When LiKSiF6 (P312) is calculated with HSE06 hybrid DFT, the computed smallest direct band-gap energy Eg,dir is 9.80 eV.

When BaSrBe4P4 (Cmmm) is calculated with r2SCAN meta-GGA, the frequency of the most intense Raman mode above 50 cm⁻¹ is 422 cm⁻¹, the absolute Raman efficiency of the dominant line at wavenumbers greater than 50 cm⁻¹ is 4042.9 10⁻⁹ per cm and steradian, the Raman efficiency summed over all non-longitudinal modes above 50 cm⁻¹ is 8007.5 10⁻⁹ per cm and steradian, the fraction of the total integrated Raman intensity in the strongest peak is 50 % and the highest Γ-point phonon frequency without LO–TO splitting is 579 cm⁻¹.